Computed values

Within r²SCAN+rVV10, a neutral v$_{\mathrm{Se}}$ center (site 6 of 6) in monoclinic Cd$_{3}$HgZnSe$_{5}$ (space group Cm, monoclinic) (relative to the pure elements, supercell of 40 atoms) (remark: doubtful: it includes the strain energy of another functional's geometry) is found to have an E$_{form}$ of 1.99 eV.